Compound	Symmetry	System	Method	Remark	Electron-phonon resistivity at 300 K [micro-ohm cm]	measured
ZrHfRu	I4mm	-	r2SCAN	-	27.4	-
Ir-Rh-Al compound IrRh₂Al₄	Cmmm, #65	-	PBEsol	-	12.6	-
Pd3Al2	I4/mmm	-	PBEsol	-	7.1	-
Ca-Al compound Ca₂Al₃	Immm, #71	-	r2SCAN	-	19.5	-
vanadium molybdenum nitride (VMoN₂)	P-3m1, #164	-	r2SCAN	-	25.6	-
MoWGeSi₃	Amm2, #38	-	PBEsol	-	15.0	-
W4Nb3	R-3m	-	r2SCAN	-	4.9	-
Mo-Ru-Ag-Al compound Mo₂Ru₄AgAl	R-3m, #166	keeping the Mo₂Ru₄CuAl lattice	PBEsol	-	49.8	-
Sc3Ir2Cu	P4/mmm	-	PBEsol	-	12.0	-
Sc-Nb-W compound ScNbW₄	F-43m, #216	-	r2SCAN	-	11.4	-
Ir4Ga3Zn	P4/mmm	-	r2SCAN	-	5.0	-
vanadium carbide (V₃C)	Cmcm, #63	-	r2SCAN	-	20.3	-
niobium phosphide (NbP₄)	C2/c, #15	-	PBEsol	-	29.9	-
Hf-Zn-Ga compound HfZn₃Ga₃	R-3m, #166	keeping the VZn₃Ga₃ lattice	r2SCAN	-	14.8	-
Ru₂LaGeAs	I4mm, #107	-	PBEsol	-	24.2	-
Mg-Li-Ag compound Mg₂LiAg	Fm-3m, #225	-	PBEsol	-	4.8	-
Ta-Zn compound Ta₃Zn	Pm-3n, #223	-	PBEsol	doubtful	134.1	-
calcium palladium gallium germanide (CaPdGa₂Ge)	I4mm, #107	-	PBEsol	-	17.7	-
Ti-Al compound TiAl₂	P2/m, #10	-	PBEsol	-	20.8	-
rock-salt titanium mononitride	-	(111)-plane biaxial strain: -2.4%	r2SCAN	-	14.1	unstrained TiN (face-centred cubic, Fm-3m): resistivity 25 μΩ cm (298 K)
Sc-Pd-In compound Sc₂Pd₃In₂	R-3m, #166	-	PBEsol	-	25.6	-
face-centered cubic aluminum	-	-	PBEsol	-	2.4	resistivity 2.65 μΩ cm (293 K)
Y-Ag-Al compound Y₃AgAl₅	P-62m, #189	-	r2SCAN	-	36.7	-
dititanium oxide (Ti₂O)	Cmcm, #63	-	PBEsol	-	30.2	-
Co-Al compound CoAl₇	P2/m, #10	-	r2SCAN	-	12.5	-
Zr-Nb-Ag compound Zr₂NbAg	P4/mmm, #123	-	PBEsol	-	39.3	-
YTaGa	P4/nmm	on the lattice of ScTaGa	PBEsol	-	35.1	-
Mo-Cu-Al compound MoCu₄Al	Cmmm, #65	-	PBEsol	-	25.2	-
Ti-Nb-In compound TiNbIn₂	P4/mmm, #123	-	r2SCAN	-	16.1	-
Sr-Ca compound SrCa	R-3m, #166	-	PBEsol	-	28.2	-
Ti2VAu	Ama2	-	r2SCAN	-	51.2	-
Ca3ZnAl3Ga2	P-62m	-	r2SCAN	-	38.7	-